Computed values

Task: estimate the RPBE result for zinc at a coherent Σ3 (111)[1-10] twin boundary in face-centered cubic rhodium (boundary loaded with 1.33 solute atoms per nm²) (remark: the same calculation in r2SCAN missed its lab check).
Answer: solute segregation energy from its most stable site in bulk Rh to the most favourable segregation site (negative for exothermic segregation) -0.09 eV